First-principles data

formula  case  theory  remark  binding energy (positive if bound) relative to interstitial F 7.2 Å into the bixbyite In2O3 (Fermi level at the VBM of bixbyite In2O3) [eV]  binding energy (positive if bound) relative to interstitial F 7.2 Å into the bixbyite In2O3 (Fermi level at mid-gap of bixbyite In2O3) [eV]  binding energy (positive if bound) relative to interstitial F 7.2 Å into the bixbyite In2O3 (Fermi level at the CBM of bixbyite In2O3) [eV]
near-interface O vacancy with F incorporated in an amorphous Al$_{2}$O$_{3}$/bixbyite In$_{2}$O$_{3}$(001) stack  in bixbyite In$_{2}$O$_{3}$, 2.4 Å from interface 1  DFT-HSE06  one site in one model; not checked against measurements  0.23  2.83  3.10